Simulation summary

crystal	case	method	remark	result
gaseous GeMe3Cl	name: chlorotrimethylgermane	B2GP-PLYP-D3(BJ)//ωB97X-D3(BJ)	not checked against measurements; the ion is at best metastable; a dipole-bound anion wouldn't show in this basis	adiabatic electron affinity (the anion is in loosely held pieces) -0.48 eV
gaseous PMe2(SMe)	name: (methanethiolato)dimethylphosphine	CCSD(T)//ωB97X-D3(BJ)	not checked against measurements; the ion is at best metastable	adiabatic electron affinity -0.49 eV; anion vertical detachment energy 0.95 eV
gaseous MoO2Br	name: bromodioxomolybdenum	r2SCAN-D4//ωB97X-D3(BJ)	not checked against measurements; a ground state's spin is unsure	adiabatic electron affinity 2.40 eV; anion vertical detachment energy 2.69 eV
gaseous Ir(NH2)2	name: diamidoiridium	B2GP-PLYP-D3(BJ)//ωB97X-D3(BJ)	not checked against measurements; spin-contaminated	adiabatic electron affinity 1.13 eV; anion vertical detachment energy 1.09 eV
gaseous CF3CF2CH3	name: 1,1,1,2,2-pentafluoropropane	CCSD(T)//ωB97X-D3(BJ)	not checked against measurements; the ion is at best metastable	adiabatic electron affinity (the anion is much stretched) -1.01 eV; anion vertical detachment energy (the anion is much stretched) 2.28 eV
gaseous YF	name: yttrium monofluoride	CCSD(T)//ωB97X-D3(BJ)	not checked against measurements; more diffuse functions might bind the anion more	adiabatic electron affinity 0.25 eV; anion vertical detachment energy 0.28 eV
gaseous CHClCH	-	ωB97M-V//ωB97X-D3(BJ)	not checked against measurements	adiabatic electron affinity (the anion is in loosely held pieces) 3.21 eV
gaseous NiS	name: nickel monosulfide	PBE0-D3(BJ)//ωB97X-D3(BJ)	not checked against measurements; a ground state's spin is unsure	adiabatic electron affinity 1.72 eV
gaseous Se(NMe2)2	name: bis(dimethylamido)selenium	PBE0-D3(BJ)//ωB97X-D3(BJ)	not checked against measurements; the ion is at best metastable	adiabatic electron affinity 0.06 eV; anion vertical detachment energy 1.46 eV
gaseous ZrCl(NH2)3	name: triamidochlorozirconium	CCSD(T)//ωB97X-D3(BJ)	not checked against measurements; the ion is at best metastable; a dipole-bound anion wouldn't show in this basis	adiabatic electron affinity -0.06 eV
gaseous Ru(iPrCp)	name: (isopropylcyclopentadienyl)ruthenium	r2SCAN-D4//ωB97X-D3(BJ)	not checked against measurements; a ground state's spin is unsure	adiabatic electron affinity 0.68 eV; anion vertical detachment energy 0.65 eV
gaseous NbFCl	name: chlorofluoroniobium	r2SCAN-D4//ωB97X-D3(BJ)	not checked against measurements; a ground state's spin is unsure	adiabatic electron affinity 0.80 eV; anion vertical detachment energy 0.85 eV